DFT results

CaF2(111), reaction Ca* + F* + SiCl4(g) → CaCl* + SiFCl3(g) at a top Ca atom (originally bonded to 7 F), 1.52 nm² cell by r²SCAN+rVV10 (remark: not checked against measurements) → reaction energy of the ligand's uptake -0.73 eV
InF3(01-12) slab, reaction In* + F* + HNMe2(g) → In(NMe2)* + HF(g) at a top In atom (originally bonded to 6 F), 1.17 nm² cell by r²SCAN+rVV10 (remark: not checked against measurements) → reaction energy of the ligand's uptake 0.28 eV